Calculated properties

Formula, Space group, System, Method, Remark, Result
amorphous Ga-Zn-O with Ga:Zn = 1:1, -, "O atom (bonded to 3 Zn; to 1 Ga and 2 Zn without the defect; 3.20 Å from the defect) at an O vacancy holding two H (charge 0; as two H on metals; the missing O was bonded to 2 Ga and 1 Zn; nearest metals Ga at 1.7 Å, Ga at 2.9 Å, Ga at 3.1 Å, Zn at 3.6 Å and Ga at 3.7 Å)", r2SCAN, not checked against measurements; a learned potential made the glass; includes a lasting rearrangement of the glass; with the core hole its sign may differ, initial-state O 1s binding energy relative to the average for oxygen in the defect-free film -0.62 eV; initial-state chemical shift of the O 1s XPS binding energy from the same atom's defect-free value -0.34 eV
"Ir(111), with a quarter layer of O in fcc hollows (2×2)", -, "recoil ejection of IrO from the surface, kick along the outward normal to the group IrO as a whole with ligands that it shared with its neighbours, which has 9 Ir-Ir and 2 O-Ir bonds to the surface and whose Ir lies 1.22 Å below the highest atom, 1.02 nm² cell at 0 K, one trajectory after a recoil of 9.908 eV", r2SCAN molecular dynamics, -, potential energy gain after 17.04 fs 1.11 eV; potential energy gain after 38.04 fs 2.57 eV; potential energy gain after 59.04 fs 3.94 eV; potential energy gain after 83.04 fs 5.73 eV; potential energy gain after 115.93 fs 7.32 eV; potential energy gain after 154.93 fs 8.36 eV
shorted MFM stack of RuAl(110)/o-Hf0.5Zr0.5O2(001) (Pca21)/RuAl(110), -, "8 cation planes thick, ordered alloy, CsCl-type RuAl strained to fit the film, abrupt single-domain model, polarization counted from cubic fluorite, with 1 O removed for each outermost cation at its top interface, polarized toward the top interface, planes counted from the interface that the polarization points away from", r2SCAN+rVV10, not checked against measurements, polar cation–anion off-centring along the film normal in cation layer 2 0.22 Å; polar cation–anion off-centring along the film normal in cation layer 3 0.23 Å; polar cation–anion off-centring along the film normal in cation layer 4 0.23 Å; polar cation–anion off-centring along the film normal in cation layer 5 0.23 Å; polar cation–anion off-centring along the film normal in cation layer 6 0.23 Å; polar cation–anion off-centring along the film normal in cation layer 7 0.21 Å
SiO2(101) surface in the α-cristobalite phase with a silanol number of 4.9 OH/nm² (single silanols), -, "etch step (*CH2)2(*O)SiF + HF(g) + H2O(g) → (*CH2)2SiF2 + *OH + H2O(g) (HF breaking the Si-O back bond, with H2O as the proton's relay; CH2 in place of two of the site's O neighbours), 1.63 nm² cell", HSE06-D3(BJ)//r2SCAN+rVV10, not checked against measurements, pre-reaction coadsorption energy of the two molecules (negative values indicate binding) -1.32 eV; ΔE_rxn with reactants and products at infinite separation 0.04 eV; energy of the separated products relative to the separated reactants for the best site found -0.04 eV; reaction energy before product desorption (relative to isolated reactants) -0.59 eV
P adatom on the Si-terminated IrSi(011) surface, -, "axes b < a < c, 1.3 P atoms/nm², most stable site", BEEF-vdW on rescaled rev-vdW-DF2 geometries, the same calculation in rev-vdW-DF2 missed its lab check on pure metals, adsorption energy for PH3(g) + * → P* + 3/2 H2(g) (negative if exothermic) -0.70 eV
perovskite BaZrO3 with 1 La for Ba and 1 N for O in 8 formula units, -, "lowest arrangement found, stress-free, space group C2", r2SCAN+rVV10, not checked against measurements, largest deviation of O from its ideal lattice site 0.40 Å; largest deviation of N from its ideal lattice site 0.37 Å
the gas-phase oxidative addition Pt(CH3)2(CO)2 + HBr → PtH(CH3)2Br(CO)2, -, -, PBE0-D3(BJ)//ωB97X-D3(BJ), the same calculation in ωB97M-V missed its lab check on transition metals' reaction enthalpies; the path may end in a higher isomer of the product, ΔrH(298 K) -0.4 kJ/mol
HfO2, Pca21, "Mg on Hf's site, net spin 0 μB at charge 0 and 1 μB at charge -1", HSE06, one charge is never the lowest (negative U); one vibration describes it poorly; such values missed their lab check, "effective phonon energy ħΩ in charge state 0, along the 0/-1 configuration coordinate 75 meV; Huang–Rhys factor in charge state -1, starting from the geometry of charge state 0 120; effective phonon energy ħΩ in charge state -1, along the 0/-1 configuration coordinate 33 meV"